DFT results

## Sc6As2PS3 (C2/m, No. 12)
DFT (PBEsol) results
N(E) within ~0.4 eV of EF: 0.383 states/eV per atom
shear modulus (VRH average): 64.05 GPa
Hill-averaged Young's modulus: 158.4 GPa
largest normal-mode wavenumber at the simulation cell's Brillouin-zone center: 341.7 cm-1
mixing enthalpy with respect to R-3m Sc2AsS and R-3m Sc2PS: 1.524 meV/atom
Hill-averaged Poisson ratio: 0.237